Computed values

TiO2 [P42/mnm], cleavage on the (111) plane, rutile-type structure, a corrugated cut whose sides interlock by 0.24 Å, with O outermost on both sides; r2SCAN meta-GGA (remark: this cut was chosen for its relaxed work, and a flat one may break fewer bonds); areal density of broken bonds 21.0 per nm²
bismuth (Bi) [R$\bar{3}$m, rhombohedral], mode I cleavage on (11$\bar{2}$0), A7 structure, cut between atomic planes 2.27 Å apart; r2SCAN meta-GGA; areal density of broken bonds 12.3 per nm²; longitudinal modulus along the plane normal 71 GPa
NbP [I41md], cleavage on the (001) plane, NbAs-type structure, cut between atomic planes 1.91 Å apart, with Nb outermost on one side and P on the other; r2SCAN meta-GGA; areal density of broken bonds 17.9 per nm²; longitudinal modulus along the plane normal 281 GPa
Re [P63/mmc], cleavage on the (0001) plane, cut between atomic planes 2.23 Å apart; r2SCAN meta-GGA (remark: in r2SCAN the structure is unstable, or nearly so, even before it's strained); areal density of broken bonds 45.6 per nm²; longitudinal modulus along the plane normal 707 GPa